{"compound": "Hf2Zr3N4", "space_group": "P-3m1", "method": "r2SCAN+SOC", "near-Fermi-level density of states (DOS, window half-width ≈ 0.2 eV) [states/eV per atom]": 0.426}
{"compound": "ZrPdZn11", "space_group": "P-1", "method": "HSEsol", "near-Fermi-level density of states (DOS, window half-width ≈ 0.4 eV) [states/eV per atom]": 0.249}
{"compound": "Ba2SrAg2", "space_group": "P4/mbm", "system": "neutral Sr on the Ba site, 30-atom cell, from the pure elements", "method": "r2SCAN", "ΔEf [eV]": 0.0}
{"compound": "InGa7P7As", "space_group": "Cm", "system": "neutral Ga on the P site (site 1 of 4), 32-atom cell, from the pure elements", "method": "HSE06", "remark": "doubtful: it includes the strain energy of another functional's geometry", "ΔEf [eV]": 3.2}
{"compound": "Ca2Cu2AsSb(11-20) slab", "space_group": "P-6m2", "system": "8.6 Å film", "method": "HSE06", "IP [eV]": 4.2}
{"compound": "MgVO3(010) slab", "space_group": "Cmcm", "system": "20.3 Å film", "method": "HSE12s", "maximum atom-resolved spin moment [Bohr magnetons]": 0.800}
{"compound": "CsNaSb", "space_group": "I4/mmm", "method": "optPBE-vdW", "remark": "doubtful: it includes the strain energy of another functional's geometry", "heat of formation [eV/atom]": -0.5}
{"compound": "Fr2TlAlF6(110) slab", "space_group": "Fm-3m", "system": "9.6 Å film", "method": "HISS", "IP [eV]": 7.8}
{"compound": "SiC", "space_group": "R3m", "method": "LDA", "hole conductivity effective mass (directional harmonic mean) [m₀]": 0.651, "expt.": "SiC (phase not stated): hole mass = 1 m_e (mean value)"}
{"compound": "HfZr2TiN4(010) slab", "space_group": "C2/m", "system": "7.9 Å film", "method": "SOGGA", "near-Fermi-level density of states (DOS, window half-width ≈ 0.2 eV) [states/eV per atom]": 0.471}
{"compound": "rhombohedral antimony(III) telluride", "system": "Sb-site Y, 1 in 14", "method": "PET-OMAD-S+D3(BJ) (machine-learned potential)", "energy of substitution [eV]": -2.8}
{"compound": "NbRhAu(110) slab", "space_group": "I4mm", "system": "7.1 Å film", "method": "PET-MAD-S 1.6 (machine-learned potential)", "surface energy γ [J/m²]": 1.8}
{"compound": "V7Rh", "space_group": "I4/mmm", "system": "vanadium-site Zr (next to 1 Rh and 13 V), 1 in 28", "method": "MS1", "near-Fermi-level density of states (DOS, window half-width ≈ 0.4 eV) [states/eV per atom]": 1.036}
{"compound": "cubic BaMoO3", "system": "Ba-site Sc, 14.3% Sc", "method": "r2SCAN", "remark": "doubtful: the cell's symmetry or starting geometry may have kept it from a lower structure", "near-Fermi-level density of states (DOS, window half-width ≈ 0.4 eV) [states/eV per atom]": 0.494}
{"compound": "Ag5Cu3", "space_group": "R-3m", "method": "vdW-DF2", "near-Fermi-level density of states (DOS, window half-width ≈ 0.4 eV) [states/eV per atom]": 0.284}
{"compound": "Sc6FeZn5", "space_group": "C2/m", "method": "r2SCAN+rVV10+SOC", "near-Fermi-level density of states (DOS, window half-width ≈ 0.4 eV) [states/eV per atom]": 0.610}
{"compound": "CsPo(11-20) slab", "space_group": "P6_3/mmc", "system": "6.2 Å film", "method": "PBEsol", "remark": "doubtful", "workfunction [eV]": 1.9}
{"compound": "Ta5Ti2C7", "space_group": "R-3m", "method": "TM", "near-Fermi-level density of states (DOS, window half-width ≈ 0.4 eV) [states/eV per atom]": 0.297}
{"compound": "InAl4As4Sb", "space_group": "Cm", "method": "optPBE-vdW", "mean atomic volume [Å^3/atom]": 26}
{"compound": "AuAl", "space_group": "Pnma", "method": "r2SCAN+rVV10", "near-Fermi-level density of states (DOS, window half-width ≈ 0.4 eV) [states/eV per atom]": 0.224}
{"compound": "Fe2Co3Ni3", "space_group": "P-1", "method": "HISS", "magnetic moment [μ_B/atom]": 1.8}
{"compound": "Cs4Rb4TeSe3", "space_group": "I4mm", "method": "PBEsol", "Hill-averaged shear modulus GH [GPa]": 5.83, "isotropic Young's modulus in the Voigt–Reuss–Hill (VRH) scheme [GPa]": 15.35, "maximum zone-centre phonon frequency ω_max of the modelled cell [1/cm]": 100.9, "enthalpy of mixing ΔH_mix from the P4/nmm end members CsRbTe and CsRbSe [meV atom⁻¹]": 4.596, "VRH Poisson's ratio": 0.316, "polycrystalline longitudinal sound velocity [km/s]": 2.432}
{"compound": "SrPdZnGa2", "space_group": "I-4m2", "method": "r2SCAN+D3(BJ)", "heat of formation [eV/atom]": -0.6}
{"compound": "La6RuTe5(010) slab", "space_group": "C2/m", "system": "13.4 Å film", "method": "r2SCAN", "average nearest-neighbor distance ⟨dNN⟩ [angstrom]": 3.011, "slab thickness d between the centres of the outermost atoms [angstrom]": 11.60, "min. internuclear distance [angstrom]": 2.609}
{"compound": "Rb4Ag2As2SeS7", "space_group": "P1", "system": "middle pair", "method": "HSE06", "unit-cell parameter a [angstrom]": 7.847, "b-axis length [angstrom]": 11.31, "c lattice constant [angstrom]": 11.64, "minimum Se–Se separation [angstrom]": 4.087}
{"compound": "ZnAlAsSe", "space_group": "R3m", "method": "TASK", "hole conductivity effective mass (directional harmonic mean) [m₀]": 0.327}
{"compound": "LaY2Ni4Zn2", "space_group": "C2/m", "method": "PBEsol", "remark": "without LO-TO splitting", "highest Γ-point phonon frequency [1/cm]": 263}
{"compound": "inverse Heusler Fe2CoAl(110) slab", "system": "4.0 Å film", "method": "PBEsol", "magnetic moment [μ_B/atom]": 1.4}
{"compound": "Nb5Ni4P4", "space_group": "P-1", "system": "P-site Sb, 1 in 8", "method": "r2SCAN", "unit-cell parameter a [angstrom]": 3.561, "b-axis length [angstrom]": 7.322, "c lattice constant [angstrom]": 7.302, "mean dopant-site bond length (CN = 3) [angstrom]": 2.403, "relative change in volume per atom [%]": 3.426}
{"compound": "ordered Ta1.75Nb0.25N", "space_group": "P3m1", "system": "neutral missing Ta atom (site 5 of 7), 48-atom cell, from the pure elements", "method": "MACE-MPA-0 (machine-learned potential)", "ΔEf [eV]": 2.6}
{"compound": "ordered InAs0.25Sb0.75", "space_group": "I-42m", "system": "neutral Sb on the As site, 32-atom cell", "method": "AM05", "theoretical HOMO-LUMO gap [eV]": 0.000}
{"compound": "CuTiGe", "space_group": "I4/mmm", "method": "SevenNet-0 (machine-learned potential)", "remark": "without LO-TO splitting", "highest Γ-point phonon frequency [1/cm]": 234}